According to r2SCAN, Y3MgIn (Cmcm) (remark: the magnetic order is undecided) has a largest atomic magnetic moment of 0.34 Bohr magnetons, a saturation magnetization of 0.10 T, an abs(P(EF)) of 3 % and a ferromagnetic stabilization energy relative to the lowest competing magnetic order of 5 meV per magnetic atom.
At the r2SCAN level, Sc5Si3 (P6_3/mcm) shows a V/N of 19.6 Å³ per atom.
According to HSE06, Ba4Mn3O10 (Cmce) has a theoretical Eg^dir of 3.78 eV, a mass per unit volume of 6.13 g/cc and an E_hull (compound itself excluded from the hull) of -8 meV atom⁻¹.
At the MS2 level, Mg2NbN3 (C2/c) shows a V/N of 12.2 Å³ per atom.
At the r2SCAN level, the (20-1) surface of La6Ir3Pd (P21/m) shows a workfunction of 2.93 eV.
According to r2SCAN, K3Au3Tl2 (Cmcm) has a mass per unit volume of 7.67 g/cc, an E_hull (compound itself excluded from the hull) of 11 meV atom⁻¹, a cohesive energy of 2.41 eV atom⁻¹ and a DOS(EF) of 0.38 per eV per atom.
At the r2SCAN level, OsMo17N36 (Cm) shows a compression modulus of 346 GPa.
According to r2SCAN, Ba2Mg3Si4 (Cmcm) has a theoretical band-gap energy of 0.00 eV.
According to HSE06 with spin-orbit coupling, Sc2TeS2 (Immm) has an Eg,dir − Eg (HSE06+SOC) of 0.61 eV and a spin–orbit lowering of the HSE06 gap Eg of 0.09 eV.
At the r2SCAN level, ditantalum silicide (I4/mcm) shows a magnetic moment per atom of 0.00 μB per atom.
At the r2SCAN+D4 level, ZrTa2Se6 (P-31m) shows a modulus of rigidity (G) of 25 GPa and a modulus of elasticity of 62 GPa.
According to r2SCAN, Ag3TeS (P-1) has a formation energy from the elements of -0.05 eV atom⁻¹.